With OFR2, we obtain for Ag2Al [Cm] a D(E) averaged from about 0.4 eV below to about 0.4 eV above E_F of 0.275 states/eV per atom. Calculations on a S atom occupying a Ge lattice site (next to 4 Si) in SiGe [Imm2] (1 out of 16) with DFT-r2SCAN (remark: doubtful) yield a substitution energy E_sub of 1.44 eV.